DFT results

| Crystal | Space group | Functional | Result |
|---|---|---|---|
| CaHfZr₂N₄ | Imma | DFT (r2SCAN) | mean Bader effective charge QB of Ca 1.36 e; mean Bader effective charge QB of Hf 2.17 e; mean Bader effective charge QB of Zr 2.09 e; mean Bader effective charge QB of N -1.93 e |
| ZrNb₃S₆ | P6₃22 | DFT (r2SCAN) | g(EF) 0.088 per eV per atom |
| IrPd₂Al₈ | C2/m | DFT (r2SCAN) | density of states at the Fermi energy including spin-orbit interaction 0.23 per eV per atom |
| Ag2CdSiS4 | I-42m | DFT (r2SCAN) | Pugh's ratio B/G 3.77; longitudinal wave speed cL 4.38 km s⁻¹; transverse sound velocity 1.94 km s⁻¹; Debye sound velocity vD 2.19 km s⁻¹; Debye temperature 231 K; minimum lattice thermal conductivity κ_min 0.58 W/mK |
| carbon disulfide (CS₂) | Cmce | r2SCAN+rVV10 | electron effective mass along [001] 0.67 m_0; conduction-band effective mass along a 2.1 m_0; electron effective mass along the b axis 6.6 m_0 |
| YScIr | C2/m | DFT (r2SCAN) | imaginary dielectric function ε2 (interband only) at 3 eV 13; imaginary dielectric function ε2 (interband only) at 5 eV 9.5 |
| Ca2Pd4ZnSi3 | P-4m2 | DFT (r2SCAN) | g(EF) 0.46 per eV per atom |
| CaMn₂HfO₆ | R3 | r2SCAN+U | C11 289 GPa; C12 142 GPa; C13 87.2 GPa; C33 177 GPa; C44 62.3 GPa; C14 5.5 GPa |
| Mg₂Au₃Zn₂ | Cmmm | DFT (r2SCAN) | shortest Zn–Zn distance 2.55 Å; nearest-neighbour Au–Zn distance 2.70 Å; nearest-neighbour Mg–Au distance 2.83 Å |
| C₁₃H₇CdNO₅ | P1̄ | r2SCAN+rVV10 | bulk modulus 26 GPa |
| platinum (Pt) | Im3̄m | DFT (r2SCAN) | spectral reflectance R(λ) at 450 nm 72 %; spectral reflectance R(λ) at 550 nm 78 %; spectral reflectance R(λ) at 633 nm 83 %; spectral reflectance R(λ) at 650 nm 83 % |
| Cu₂ZrS₃ | P2₁/m | r2SCAN+rVV10 | in-plane me* 0.76 m_0; DOS effective mass md* of the conduction band 1.7 m_0; effective conduction band density of states (300 K) 5.4e+19 cm^-3; energy distance from the lowest conduction band to the next 0.15 eV; hole eff. mass 1.2 m_0; in-plane effective mass of holes 0.82 m_0 |
| ordered Ba₀.₅Ca₀.₅Ga₂ | Imm2 | DFT (r2SCAN) | imaginary dielectric function ε2 (interband only) at 0.5 eV 26; imaginary dielectric function ε2 (interband only) at 0.75 eV 21; imaginary dielectric function ε2 (interband only) at 1 eV 19; imaginary dielectric function ε2 (interband only) at 1.25 eV 20; imaginary dielectric function ε2 (interband only) at 1.5 eV 29; imaginary dielectric function ε2 (interband only) at 2 eV 32 |
| RbCoRhS₃ | P2₁/m | r2SCAN shifted to the HSE06 gap | refractive index for 589 nm light polarised at an angle of 23° to the a-axis 2.47; principal refractive index at 589 nm (39° from b) 3.26; principal refractive index at 589 nm (51° from b) 3.88 |
| Rb3Li2NpCl9 | P-3m1 | hybrid DFT (HSE06) | computed energy band gap 3.04 eV |
| Zr₅Co₂Pt | I4/mcm | DFT (r2SCAN) | n(Zr 4d) per atom summed over filled states 3.1; zirconium 4d band centre (filled states only, Fermi level at zero) -2.03 eV; n(Co 3d) per atom summed over filled states 7.9; cobalt 3d band centre (filled states only, Fermi level at zero) -2.01 eV; n(Pt 5d) per atom summed over filled states 8.8; platinum 5d band centre (filled states only, Fermi level at zero) -4.11 eV |